First-principles data

HfSTe (#187), Sb atom occupying a S lattice site, 1 out of 8; vdW-DF2; DOS near EF (about ±0.4 eV): 0.416 states/eV per atom
CoRu₃Si₈ (#221); DFT (PBEsol); DOS near EF (about ±0.4 eV): 0.510 states/eV per atom; maximum zone-centre vibrational frequency of the computational cell: 367.9 cm-1
(110) zinc blende AlP surface, 15.5 Å thick; HSE06@PBE; E_vac − E_VBM: 6.20 eV
K₄Ag₂AsP (#38); PET-OMAD-S (machine-learned potential); V/N: 28.1 Å^3/atom
(11-20) Cd₂ZnSeTe₂ surface (#156), 8.8 Å thick; DFT (PBEsol); calculated minimum vertical band gap: 1.403 eV
Zn₃CdSn₂O₈ (#6); MACE-MPA-0 (machine-learned potential); G_Hill: 39.75 GPa; VRH Young's modulus: 108.4 GPa; maximum zone-centre vibrational frequency of the computational cell: 675.8 cm-1
(10-10) anti-CdI2-type Ta₂C surface, 13.4 Å thick; DFT-LDA (remark: doubtful: it includes the strain energy of another functional's geometry); γ_surf: 4.25 J m-2
BaCaTi₂O₆ (#38), neutral missing O atom (3-fold site), periodic cell with 30 atoms; r2SCAN meta-GGA (remark: doubtful: the moment doesn't fit the electron count, so bands are partly filled on this k-mesh); total magnetization of the cell: 1.782 Bohr magnetons; largest local spin magnetic moment μ_spin: 0.327 Bohr magnetons
(001) W₂Mo₅ surface (#12), 5.2 Å thick; PET-OMAD-S (machine-learned potential); γ_surf: 3.39 J m-2
(010) Zn₂CdHg₃Te₆ surface (#8), 20.1 Å thick; DFT (PBEsol); calculated band gap: 0.62 eV
NbCrN (P4/nmm), (100) surface, 4.5 Å film; DFT (PBEsol) (remark: doubtful); E_vac − EF: 4.11 eV
Zr₆CoAl₂ (#189); DFT (PBEsol); calculated band gap: 0.00 eV